At the PBEsol level, the (10-10) surface of Li2HCl [R-3m] (4.8 Å film) shows an electron affinity χ of 2.14 eV. At the PBE level, the (11-20) surface of LiBaBi [P-6m2] (9.7 Å film) shows an electron affinity χ of 2.57 eV. In the lab, PbS (Fm-3m) shows an electron affinity of 4.6 eV (300 K). At the HSE06 level, the (110) surface of galena (PbS) [Fm-3m] (4.3 Å film) shows an electron affinity χ of 2.82 eV. At the HSE06@PBE level, the (100) surface plane of Cd2HgSSe2 [No. 44] (6.4 Å film) shows an electron affinity χ of 4.12 eV. At the PBEsol level, the (11-20) surface plane of ScAlN2 [No. 156] (10.0 Å film) shows an electron affinity χ of 2.09 eV. At the r²SCAN+D3(BJ) level, a two-dimensional (2D) nanosheet of SiAs shows an electron affinity χ of 3.76 eV. According to PBE, the (11-20) surface of Mg2HgZn2Te5 [R3m] (9.0 Å film) has an electron affinity χ of 3.85 eV. According to TPSS, the (11-20) surface of In3GaAlAs5 [R3m] (4.2 Å film) has an electron affinity χ of 3.54 eV. According to LDA, a two-dimensional (2D) nanosheet of Ge2Sb2Se5 [No. 164] (2 layers) has an electron affinity χ of 5.03 eV. At the PBEsol level, the (110) surface plane of Mg3ZnO4 [No. 123] (8.5 Å film) shows an electron affinity χ of 2.43 eV. At the HSE06 level, the (11-20) surface plane of MgSnN2 [No. 156] (6.8 Å film) shows an electron affinity χ of 4.49 eV. In the lab, ZrO2 (phase not stated) shows an electron affinity of 2.07 eV. At the SCAN level, the (001) surface plane of baddeleyite (ZrO2) (10.4 Å film) shows an electron affinity χ of 3.36 eV. At the LDA level, a two-dimensional (2D) nanosheet of Ga2TeSe (remark: doubtful) shows an electron affinity χ of 4.22 eV. According to rSCAN, the (11-20) surface of GaAlP2 [P3m1] (7.7 Å film) has an electron affinity χ of 3.89 eV. At the PBE level, the (001) surface of PdSbSe [P213] (6.3 Å film) shows an electron affinity χ of 4.65 eV. According to r²SCAN, the (001) surface plane of BiPO4 [No. 63] (3.6 Å film) has an electron affinity χ of 3.83 eV. Experiment gives BeO (P63mc) an electron affinity of 1.5 eV. According to PBEsol, the (10-10) surface plane of wurtzite BeO [No. 186] (4.7 Å film) has an electron affinity χ of 1.47 eV. According to optB88-vdW, a two-dimensional (2D) nanosheet of AgPb4O4Cl [No. 85] (1 layer) has an electron affinity χ of 2.75 eV. At the r²SCAN level, a two-dimensional (2D) nanosheet of SnBiSbTe4 [No. 160] (2 layers) (remark: doubtful) shows an electron affinity χ of 4.22 eV. At the HSE06@PBE level, the (11-20) surface plane of Al2PAs [No. 160] (7.9 Å film) shows an electron affinity χ of 3.99 eV. At the rev-vdW-DF2 level, the (11-20) surface plane of NaYF4 [No. 166] (7.9 Å film) shows an electron affinity χ of 1.92 eV. At the LDA level, the (11-20) surface plane of wurtzite MgTe (9.1 Å film) shows an electron affinity χ of 3.61 eV. At the PBEsol level, the (11-20) surface of InBP2 [R3m] (3.6 Å film) shows an electron affinity χ of 4.26 eV. According to HSE06@PBE, the (110) surface plane of NaLiSiH6 [No. 216] (7.5 Å film) has an electron affinity χ of 2.56 eV. According to PBEsol, the (010) surface plane of SnGe4Se2Te3 [No. 8] (6.2 Å film) has an electron affinity χ of 4.31 eV. At the LDA level, a (110) slab of Si2N2O (about 14 Å thick) shows an electron affinity χ of 3.27 eV. At the optB88-vdW level, a sheet of PtS2 [P-3m1] (2 layers) shows an electron affinity χ of 4.90 eV. At the PBE level, the (100) surface plane of SnSi [No. 51] (4.3 Å film, hydrogen-capped) shows an electron affinity χ of 3.89 eV. At the PBE level, the (11-20) surface plane of Cs2FI [No. 166] (4.8 Å film) shows an electron affinity χ of 1.54 eV. According to PBEsol+D3(BJ), the (111) surface plane of cubic SrF2 [No. 225] (13.5 Å film) has an electron affinity χ of 1.39 eV. At the RPBE+D3 level, a two-dimensional (2D) nanosheet of Ge2SiP3 [No. 8] (1 layer) shows an electron affinity χ of 3.79 eV. According to r²SCAN, the (11-20) surface plane of wurtzite SiGe [No. 186] (5.9 Å film, hydrogen-capped) has an electron affinity χ of 2.76 eV.